3R-MoSeS in R3m / r2SCAN+rVV10 / electron occupation of the 4d subshell per molybdenum atom: 5.2 / molybdenum 4d band centre (filled states only, valence band top at zero): -3.39 eV / electron occupation of the 4p subshell per selenium atom: 4.2 / selenium 4p band centre (filled states only, valence band top at zero): -3.73 eV / electron occupation of the 3p subshell per sulfur atom: 4.3 / sulfur 3p band centre (filled states only, valence band top at zero): -3.89 eV
IrRuCoW in Pmmm / r2SCAN / optical reflectivity R at 450 nm: 65 % / optical reflectivity R at 550 nm: 68 % / optical reflectivity R at 633 nm: 69 % / optical reflectivity R at 650 nm: 69 %
CuCa2Sr3 in Immm / r2SCAN / first-neighbor distance r(Sr–Cu): 3.00 Å / first-neighbor distance r(Sr–Ca): 4.00 Å
Al4PtGd2Ge2 in I4/mmm / r2SCAN / electron occupation of the 5d subshell per gadolinium atom: 2.4 / occupied Gd 5d band center relative to the Fermi level: -2.65 eV / electron occupation of the 4f subshell per gadolinium atom: 7.0 / occupied Gd 4f band center relative to the Fermi level: -5.57 eV / electron occupation of the 5d subshell per platinum atom: 9.0 / occupied Pt 5d band center relative to the Fermi level: -5.47 eV